Simulation summary

Q: What does PBEsol ΔSCF on r²SCAN+rVV10 geometries give for a surface W atom (bonded to H and 10 W, and to Si of the adsorbate; level with the adsorbate-free surface's top heavy atom) beside reacted SiH2Cl2 (split into SiH2 (on W) and 2 × Cl (on W)) on bare (110)-oriented tungsten surface (coverage 0.88 per nm²) (remark: its lab check passed, but had no case like this; other products may be lower)?
A: The core-level W 4f7/2 binding energy (from the Fermi level, calibrated to one measured line) is 31.11 eV and the core-level W 4f7/2 binding-energy shift (relative to the substrate's own line) is -0.28 eV.